a collision-limit estimate on PBE0-D3(BJ) predicts that the gas-phase reaction Si(OMe)3(SMe) → Si(OMe)3 + SMe (remark: not checked against measurements) has a log10 of an upper bound on the high-pressure rate constant in s⁻¹ (200 °C) of -22.6, a log10 of an upper bound on the high-pressure rate constant in s⁻¹ (300 °C) of -15.4 and a log10 of an upper bound on the high-pressure rate constant in s⁻¹ (400 °C) of -10.3.
a collision-limit estimate on r2SCAN-D4//PBE0-D3(BJ) predicts that the gas-phase reaction SiMe3(CH2Ph) → SiMe3 + CH2Ph (remark: not checked against measurements) has a log10 of an upper bound on the high-pressure rate constant in s⁻¹ (200 °C) of -13.6, a log10 of an upper bound on the high-pressure rate constant in s⁻¹ (300 °C) of -7.8 and a log10 of an upper bound on the high-pressure rate constant in s⁻¹ (400 °C) of -3.7.
a collision-limit estimate on CCSD(T)//PBE0-D3(BJ) gives the gas-phase reaction Cr(CO)6 → Cr(CO)5 + CO (remark: not checked against measurements) a log10 of an upper bound on the high-pressure rate constant in s⁻¹ (200 °C) of -0.6, a log10 of an upper bound on the high-pressure rate constant in s⁻¹ (300 °C) of 2.8 and a log10 of an upper bound on the high-pressure rate constant in s⁻¹ (400 °C) of 5.2.
a collision-limit estimate on ωB97M(2)//PBE0-D3(BJ) predicts that the gas-phase reaction LaCp3(NMe3) → LaCp3 + NMe3 (remark: not checked against measurements) has a log10 of an upper bound on the high-pressure rate constant in s⁻¹ (200 °C) of 9.9, a log10 of an upper bound on the high-pressure rate constant in s⁻¹ (300 °C) of 11.4 and a log10 of an upper bound on the high-pressure rate constant in s⁻¹ (400 °C) of 12.4.
a collision-limit estimate on PBE0-D3(BJ) gives the gas-phase reaction ZnHMe → ZnH + Me (remark: not checked against measurements) a log10 of an upper bound on the high-pressure rate constant in s⁻¹ (200 °C) of -15.3, a log10 of an upper bound on the high-pressure rate constant in s⁻¹ (300 °C) of -9.6 and a log10 of an upper bound on the high-pressure rate constant in s⁻¹ (400 °C) of -5.5.
a collision-limit estimate on r2SCAN-D4//PBE0-D3(BJ) predicts that the gas-phase reaction Li(dmp) → Li + dmp (dmp: 3-dimethylaminopropyl) (remark: not checked against measurements) has a log10 of an upper bound on the high-pressure rate constant in s⁻¹ (200 °C) of -6.1, a log10 of an upper bound on the high-pressure rate constant in s⁻¹ (300 °C) of -2.0 and a log10 of an upper bound on the high-pressure rate constant in s⁻¹ (400 °C) of 0.8.
a collision-limit estimate on CCSD(T)//PBE0-D3(BJ) gives the gas-phase reaction SiCl3(NH2) → SiCl3 + NH2 (remark: not checked against measurements) a log10 of an upper bound on the high-pressure rate constant in s⁻¹ (200 °C) of -32.3, a log10 of an upper bound on the high-pressure rate constant in s⁻¹ (300 °C) of -23.6 and a log10 of an upper bound on the high-pressure rate constant in s⁻¹ (400 °C) of -17.4.
a collision-limit estimate on ωB97M-V//PBE0-D3(BJ) predicts that the gas-phase reaction Zr(NH2)3(NMe2) → Zr(NH2)3 + NMe2 (remark: not checked against measurements) has a log10 of an upper bound on the high-pressure rate constant in s⁻¹ (200 °C) of -21.1, a log10 of an upper bound on the high-pressure rate constant in s⁻¹ (300 °C) of -14.1 and a log10 of an upper bound on the high-pressure rate constant in s⁻¹ (400 °C) of -9.2.
a collision-limit estimate on r2SCAN-D4//PBE0-D3(BJ) gives the gas-phase reaction Hf(NHEt)(NMe2)3 → Hf(NMe2)3 + NHEt (remark: not checked against measurements) a log10 of an upper bound on the high-pressure rate constant in s⁻¹ (200 °C) of -23.7, a log10 of an upper bound on the high-pressure rate constant in s⁻¹ (300 °C) of -16.1 and a log10 of an upper bound on the high-pressure rate constant in s⁻¹ (400 °C) of -10.9.
a collision-limit estimate on ωB97M-V//PBE0-D3(BJ) gives the gas-phase reaction TiCl3(NMe2) → TiCl3 + NMe2 (remark: not checked against measurements; unsure, as CCSD(T) disagrees) a log10 of an upper bound on the high-pressure rate constant in s⁻¹ (200 °C) of -11.8, a log10 of an upper bound on the high-pressure rate constant in s⁻¹ (300 °C) of -6.4 and a log10 of an upper bound on the high-pressure rate constant in s⁻¹ (400 °C) of -2.7.
a collision-limit estimate on ωB97M-V//PBE0-D3(BJ) gives the gas-phase reaction [AlH2(OtBu)]2 → 2 AlH2(OtBu) (remark: not checked against measurements) a log10 of an upper bound on the high-pressure rate constant in s⁻¹ (200 °C) of -7.8, a log10 of an upper bound on the high-pressure rate constant in s⁻¹ (300 °C) of -2.8 and a log10 of an upper bound on the high-pressure rate constant in s⁻¹ (400 °C) of 0.7.
a collision-limit estimate on ωB97M(2)//PBE0-D3(BJ) gives the gas-phase reaction NbCl4(OEt) → NbCl4 + OEt (remark: not checked against measurements) a log10 of an upper bound on the high-pressure rate constant in s⁻¹ (200 °C) of -17.1, a log10 of an upper bound on the high-pressure rate constant in s⁻¹ (300 °C) of -10.6 and a log10 of an upper bound on the high-pressure rate constant in s⁻¹ (400 °C) of -6.1.
a collision-limit estimate on CCSD(T)//PBE0-D3(BJ) predicts that the gas-phase reaction Pt(dmap)2 → Pt(dmap) + dmap (dmap: 1-dimethylamino-2-propoxo) (remark: not checked against measurements) has a log10 of an upper bound on the high-pressure rate constant in s⁻¹ (200 °C) of -37.7, a log10 of an upper bound on the high-pressure rate constant in s⁻¹ (300 °C) of -27.1 and a log10 of an upper bound on the high-pressure rate constant in s⁻¹ (400 °C) of -19.7.
a collision-limit estimate on ωB97M(2)//PBE0-D3(BJ) gives the gas-phase reaction InMeCl2 → InCl2 + Me (remark: not checked against measurements) a log10 of an upper bound on the high-pressure rate constant in s⁻¹ (200 °C) of -11.5, a log10 of an upper bound on the high-pressure rate constant in s⁻¹ (300 °C) of -6.3 and a log10 of an upper bound on the high-pressure rate constant in s⁻¹ (400 °C) of -2.6.
a collision-limit estimate on r2SCAN-D4//PBE0-D3(BJ) predicts that the gas-phase reaction YCl2(OEt) → YCl2 + OEt (remark: not checked against measurements) has a log10 of an upper bound on the high-pressure rate constant in s⁻¹ (200 °C) of -32.9, a log10 of an upper bound on the high-pressure rate constant in s⁻¹ (300 °C) of -23.8 and a log10 of an upper bound on the high-pressure rate constant in s⁻¹ (400 °C) of -17.4.
a collision-limit estimate on ωB97M(2)//PBE0-D3(BJ) predicts that the gas-phase reaction [ZnH(OH)]2 → 2 ZnH(OH) (remark: not checked against measurements) has a log10 of an upper bound on the high-pressure rate constant in s⁻¹ (200 °C) of 0.7, a log10 of an upper bound on the high-pressure rate constant in s⁻¹ (300 °C) of 3.6 and a log10 of an upper bound on the high-pressure rate constant in s⁻¹ (400 °C) of 5.6.
a collision-limit estimate on r2SCAN-D4//PBE0-D3(BJ) gives the gas-phase reaction GeMe(OMe)3 → Ge(OMe)3 + Me (remark: not checked against measurements) a log10 of an upper bound on the high-pressure rate constant in s⁻¹ (200 °C) of -15.4, a log10 of an upper bound on the high-pressure rate constant in s⁻¹ (300 °C) of -9.6 and a log10 of an upper bound on the high-pressure rate constant in s⁻¹ (400 °C) of -5.5.
a collision-limit estimate on r2SCAN-D4//PBE0-D3(BJ) predicts that the gas-phase reaction Ta(NtBu)Et3 → Ta(NtBu)Et2 + Et (remark: not checked against measurements) has a log10 of an upper bound on the high-pressure rate constant in s⁻¹ (200 °C) of -12.2, a log10 of an upper bound on the high-pressure rate constant in s⁻¹ (300 °C) of -6.7 and a log10 of an upper bound on the high-pressure rate constant in s⁻¹ (400 °C) of -2.8.
a collision-limit estimate on ωB97M-V//PBE0-D3(BJ) predicts that the gas-phase reaction [Ca(NH2)2]2 → 2 Ca(NH2)2 (remark: not checked against measurements) has a log10 of an upper bound on the high-pressure rate constant in s⁻¹ (200 °C) of -12.2, a log10 of an upper bound on the high-pressure rate constant in s⁻¹ (300 °C) of -6.6 and a log10 of an upper bound on the high-pressure rate constant in s⁻¹ (400 °C) of -2.7.
a collision-limit estimate on CCSD(T)//PBE0-D3(BJ) gives the gas-phase reaction ZrCl3(OPh) → ZrCl3 + OPh (remark: not checked against measurements) a log10 of an upper bound on the high-pressure rate constant in s⁻¹ (200 °C) of -27.5, a log10 of an upper bound on the high-pressure rate constant in s⁻¹ (300 °C) of -19.5 and a log10 of an upper bound on the high-pressure rate constant in s⁻¹ (400 °C) of -13.9.
a collision-limit estimate on CCSD(T)//PBE0-D3(BJ) predicts that the gas-phase reaction AlMe2(SiH3) → AlMe(SiH3) + Me (remark: not checked against measurements) has a log10 of an upper bound on the high-pressure rate constant in s⁻¹ (200 °C) of -19.1, a log10 of an upper bound on the high-pressure rate constant in s⁻¹ (300 °C) of -12.7 and a log10 of an upper bound on the high-pressure rate constant in s⁻¹ (400 °C) of -8.1.
a collision-limit estimate on PBE0-D3(BJ) gives the gas-phase reaction LaCl3(PMe3) → LaCl3 + PMe3 (remark: not checked against measurements) a log10 of an upper bound on the high-pressure rate constant in s⁻¹ (200 °C) of 4.9, a log10 of an upper bound on the high-pressure rate constant in s⁻¹ (300 °C) of 7.3 and a log10 of an upper bound on the high-pressure rate constant in s⁻¹ (400 °C) of 9.0.
a collision-limit estimate on PBE0-D3(BJ) gives the gas-phase reaction InBr3(NH2Me) → InBr3 + MeNH2 (remark: not checked against measurements) a log10 of an upper bound on the high-pressure rate constant in s⁻¹ (200 °C) of 4.0, a log10 of an upper bound on the high-pressure rate constant in s⁻¹ (300 °C) of 6.5 and a log10 of an upper bound on the high-pressure rate constant in s⁻¹ (400 °C) of 8.2.
a collision-limit estimate on r2SCAN-D4//PBE0-D3(BJ) gives the gas-phase reaction NbBr3 → NbBr2 + Br (remark: not checked against measurements) a log10 of an upper bound on the high-pressure rate constant in s⁻¹ (200 °C) of -24.1, a log10 of an upper bound on the high-pressure rate constant in s⁻¹ (300 °C) of -17.1 and a log10 of an upper bound on the high-pressure rate constant in s⁻¹ (400 °C) of -12.1.